PBEsol gives B interstitial at the 60° 1/2⟨110⟩ dislocation in Rh (elemental rhodium) (Fm-3m) (Burgers vector 1/2⟨110⟩, line along ⟨110⟩, glide plane (111), one defect per 8.0 Å of line) a B nearest-neighbour distance in bulk of 2.02 Å and a Lowdin charge of B, bulk of -0.69 e.